Within a device simulation on DFT inputs, orthorhombic ZnSn₂O₅ (Cmcm) (wavelength: 355, thickness: 2000, diameter: 80, bias: 5, gap: HSE06, bands: semilocal, electron mobility: 20, permittivity: 40, shift: -0.38) (remark: with an input set by hand) is found to have a mobility of electrons in the photodiode of 20.0 cm²/(V s).

orthorhombic Y₂InSbO₇ (Imma) (wavelength: 248, thickness: 2000, diameter: 50, bias: 3, gap: HSE06, bands: semilocal) was studied in AMSET (on r2SCAN's bands), where its mobility of electrons in the photodiode equals 62.7 cm²/(V s) and its mobility of holes in the photodiode equals 10.0 cm²/(V s).

monoclinic PtSiS₃ (C2/m) (wavelength: 355, thickness: 2000, diameter: 50, bias: 3, gap: HSE06, bands: semilocal, electron mobility: 300) was studied in a device simulation on DFT inputs (remark: with an input set by hand), where its mobility of electrons in the photodiode equals 300.0 cm²/(V s).

Within AMSET (on r2SCAN's bands), orthorhombic ordered Ga₀.₅Al₀.₅N (Pmn2₁) (wavelength: 248, thickness: 2000, diameter: 50, bias: 3, gap: HSE06, bands: semilocal) is found to have a mobility of electrons in the photodiode of 889.4 cm²/(V s) and a mobility of holes in the photodiode of 81.9 cm²/(V s).

orthorhombic YBiGaSbO₇ (Ima2) (wavelength: 248, thickness: 2000, diameter: 50, bias: 3, gap: HSE06, bands: semilocal) was studied in AMSET (on r2SCAN's bands), where its mobility of electrons in the photodiode equals 23.0 cm²/(V s) and its mobility of holes in the photodiode equals 4.5 cm²/(V s).

Within AMSET (on r2SCAN's bands), hexagonal KBeAs (P6₃/mmc) (wavelength: 630, thickness: 600, diameter: 10, bias: 0.5, gap: HSE06, bands: semilocal) is found to have a mobility of electrons in the photodiode of 51.9 cm²/(V s) and a mobility of holes in the photodiode of 54.0 cm²/(V s).

orthorhombic HgGeSe₃ (C222₁) (wavelength: 470, thickness: 400, diameter: 20, bias: 0.8, gap: HSE06, bands: semilocal) was studied in AMSET (on r2SCAN's bands), where its mobility of electrons in the photodiode equals 141.0 cm²/(V s) and its mobility of holes in the photodiode equals 18.3 cm²/(V s).

Within AMSET (on r2SCAN's bands), monoclinic hafnium oxide (wavelength: 208, thickness: 1200, diameter: 40, bias: 3, gap: HSE06, bands: semilocal) is found to have a mobility of electrons in the photodiode of 23.2 cm²/(V s) and a mobility of holes in the photodiode of 10.5 cm²/(V s).

Ba15SrBi8Al8O48 (F-43m) (wavelength: 580, thickness: 500, diameter: 5, bias: 0, gap: HSE06, bands: semilocal) was studied in AMSET (on r2SCAN's bands), where its mobility of electrons in the photodiode equals 391.6 cm²/(V s) and its mobility of holes in the photodiode equals 10.1 cm²/(V s).

ZnTlAlSiAs4 (I-4) (wavelength: 630, thickness: 600, diameter: 10, bias: 0.5, gap: HSE06, bands: semilocal) was studied in AMSET (on r2SCAN's bands), where its mobility of electrons in the photodiode equals 1769.8 cm²/(V s) and its mobility of holes in the photodiode equals 118.0 cm²/(V s).

RuAs4 (P-1) (wavelength: 980, thickness: 1000, diameter: 20, bias: 1, gap: HSE06, bands: hse06) was studied in AMSET (on HSE06's bands), where its mobility of electrons in the photodiode equals 312.3 cm²/(V s) and its mobility of holes in the photodiode equals 235.1 cm²/(V s).

monoclinic As₂TeO₈ (P2₁/c) (wavelength: 266, thickness: 1200, diameter: 40, bias: 3, gap: HSE06, bands: semilocal) was studied in AMSET (on r2SCAN's bands), where its mobility of electrons in the photodiode equals 95.5 cm²/(V s) and its mobility of holes in the photodiode equals 4.9 cm²/(V s).

Within AMSET (on r2SCAN's bands), orthorhombic BaInP₂N₅ (P2₁2₁2₁) (wavelength: 248, thickness: 2000, diameter: 50, bias: 3, gap: HSE06, bands: semilocal) is found to have a mobility of electrons in the photodiode of 32.2 cm²/(V s) and a mobility of holes in the photodiode of 1.0 cm²/(V s).

monoclinic CaMgSnO₄ (P2₁/c) (wavelength: 193, thickness: 2000, diameter: 80, bias: 5, gap: HSE06, bands: semilocal) was studied in AMSET (on r2SCAN's bands), where its mobility of electrons in the photodiode equals 110.1 cm²/(V s) and its mobility of holes in the photodiode equals 2.3 cm²/(V s).

Within AMSET (on r2SCAN's bands), orthorhombic zirconium germanate (Cmmm) (wavelength: 193, thickness: 1200, diameter: 40, bias: 3, gap: HSE06, bands: semilocal) is found to have a mobility of electrons in the photodiode of 177.1 cm²/(V s) and a mobility of holes in the photodiode of 20.6 cm²/(V s).

Within AMSET (on r2SCAN's bands), PbSb2O6-type SrSb2O6 (P-31m) (wavelength: 193, thickness: 2000, diameter: 80, bias: 5, gap: HSE06, bands: semilocal) is found to have a mobility of electrons in the photodiode of 42.9 cm²/(V s) and a mobility of holes in the photodiode of 1.0 cm²/(V s).

Within AMSET (on r2SCAN's bands), orthorhombic lithium gallate (Pna2₁) (wavelength: 193, thickness: 1200, diameter: 40, bias: 3, gap: HSE06, bands: semilocal) is found to have a mobility of electrons in the photodiode of 125.7 cm²/(V s) and a mobility of holes in the photodiode of 10.9 cm²/(V s).

Within AMSET (on r2SCAN's bands), HfTaN3 (R-3) (wavelength: 355, thickness: 2000, diameter: 80, bias: 5, gap: HSE06, bands: semilocal) is found to have a mobility of electrons in the photodiode of 118.2 cm²/(V s) and a mobility of holes in the photodiode of 48.7 cm²/(V s).

rhombohedral HfNbN₃ (R3̄) (wavelength: 355, thickness: 2000, diameter: 80, bias: 5, gap: HSE06, bands: semilocal) was studied in AMSET (on r2SCAN's bands), where its mobility of electrons in the photodiode equals 105.4 cm²/(V s) and its mobility of holes in the photodiode equals 50.5 cm²/(V s).

hexagonal silver cobalt oxide (P6₃/mmc) was studied in AMSET (on r2SCAN+U's bands), where its mobility of electrons in the photodiode equals 117.3 cm²/(V s) and its mobility of holes in the photodiode equals 7.8 cm²/(V s).

orthorhombic Li₃AuCdAlAs₃ (C222₁) (wavelength: 780, thickness: 2500, diameter: 30, bias: 5, gap: HSE06, bands: semilocal) was studied in AMSET (on r2SCAN's bands), where its mobility of electrons in the photodiode equals 1128.5 cm²/(V s) and its mobility of holes in the photodiode equals 87.5 cm²/(V s).

Within AMSET (on r2SCAN's bands), orthorhombic ZnBeO₂ (Pna2₁) (wavelength: 193, thickness: 1200, diameter: 40, bias: 3, gap: HSE06, bands: semilocal) is found to have a mobility of electrons in the photodiode of 172.0 cm²/(V s) and a mobility of holes in the photodiode of 7.8 cm²/(V s).

tetragonal magnesium indium telluride (I4̄) (wavelength: 430, thickness: 400, diameter: 20, bias: 0.8, gap: HSE06, bands: semilocal) was studied in AMSET (on r2SCAN's bands), where its mobility of electrons in the photodiode equals 241.6 cm²/(V s) and its mobility of holes in the photodiode equals 38.1 cm²/(V s).

monoclinic arsenic pentoxide (P2₁/c) was studied in AMSET (on r2SCAN's bands), where its mobility of electrons in the photodiode equals 121.1 cm²/(V s) and its mobility of holes in the photodiode equals 2.3 cm²/(V s).

Within AMSET (on r2SCAN's bands), hexagonal TlSbO₃ (P6₃22) is found to have a mobility of electrons in the photodiode of 4.4 cm²/(V s) and a mobility of holes in the photodiode of 12.0 cm²/(V s).

NaSr2SbS4 (Cm) (wavelength: 580, thickness: 500, diameter: 5, bias: 0, gap: HSE06, bands: semilocal) was studied in AMSET (on r2SCAN's bands), where its mobility of electrons in the photodiode equals 50.4 cm²/(V s) and its mobility of holes in the photodiode equals 27.9 cm²/(V s).

rhombohedral ordered Hg₀.₅Cd₀.₅Br₂ (R3̄m) (wavelength: 355, thickness: 2000, diameter: 50, bias: 3, gap: HSE06, bands: semilocal, hole mobility: 2.1) was studied in AMSET (on r2SCAN's bands) (remark: with an input set by hand), where its mobility of electrons in the photodiode equals 28.9 cm²/(V s).

Within AMSET (on r2SCAN's bands), orthorhombic Zn₄Ga₅Al₃O₁₆ (Pmma) is found to have a mobility of electrons in the photodiode of 209.7 cm²/(V s) and a mobility of holes in the photodiode of 11.2 cm²/(V s).

Within AMSET (on HSE06's bands), Mg5ZnSn6Sb12 (P1) is found to have a mobility of electrons in the photodiode of 6876.5 cm²/(V s) and a mobility of holes in the photodiode of 373.9 cm²/(V s).

trigonal CaSnWO₆ (P312) (wavelength: 193, thickness: 2000, diameter: 80, bias: 5, gap: HSE06, bands: semilocal) was studied in AMSET (on r2SCAN's bands), where its mobility of electrons in the photodiode equals 16.9 cm²/(V s) and its mobility of holes in the photodiode equals 1.3 cm²/(V s).

Within AMSET (on r2SCAN's bands), Zr3O3N2 (Cmcm) is found to have a mobility of electrons in the photodiode of 67.3 cm²/(V s) and a mobility of holes in the photodiode of 57.7 cm²/(V s).

Within AMSET (on r2SCAN's bands), orthorhombic ordered Ba₀.₈Sr₀.₂O (Cmcm) (wavelength: 248, thickness: 2000, diameter: 80, bias: 5, gap: HSE06, bands: semilocal) is found to have a mobility of electrons in the photodiode of 17.9 cm²/(V s) and a mobility of holes in the photodiode of 6.8 cm²/(V s).